DFT results

Crystal & Symmetry & System & Theory & Volume [Å³ per atom] \\
\hline
GeC & P-4m2 & - & r2SCAN meta-GGA & 12.5 \\
YRu & P63/mmc & - & r2SCAN meta-GGA & 23.0 \\
MnAlSi & Pnma & - & r2SCAN meta-GGA & 11.8 \\
SrAg4Sn & F-43m & - & AM05 & 20.9 \\
Rb2PdPtO4 & Amm2 & under biaxial strain of +2.4% in the (100) plane & r2SCAN meta-GGA & 22.4 \\
Ag2InF5 & Cmcm & - & GGA-PBEsol & 17.1 \\
TiSOCl6 & P-1 & at 3 GPa & PET-OMAD-S+D3(BJ) (machine-learned potential) & 19.6 \\
Ta4Mo3 & C2/m & under biaxial strain of -1% in the (001) plane & EAM (force field) & 16.7 \\
AgCd2SbSe4 & Cm & - & PET-OMat-S (machine-learned potential) & 29.9 \\
TiRu2Ni & P4/mmm & - & BEEF-vdW & 13.5 \\
CsLaSTe & R3m & -3.6% biaxial strain in the (0001) plane & N12 & 35.0 \\
Ga3AlAsBi3 & Pmm2 & - & MACE-MPA-0 (machine-learned potential) & 30.4 \\
YHgSTe & R-3m & - & rev-vdW-DF2 & 27.9 \\
Pt3CuNiAl3 & I4mm & under biaxial strain of +1% in the (100) plane & r2SCAN meta-GGA & 14.1 \\
Mg3Zn3S4Te2 & P3m1 & - & HSE06 hybrid DFT & 24.4 \\
Ca3LaSe4 & Cmmm & uniaxially strained by -2.25% along [010] & r2SCAN meta-GGA & 26.3 \\